First-principles data

| Crystal | Symmetry | Functional | Volume [A^3/atom] |
|---|---|---|---|
| Ga2AlB2Sb5 | R3m | HSE06 | 24.4 |
| γ-cesium tin tribromide | - | PET-OMat-S (machine-learned potential) | 39.5 |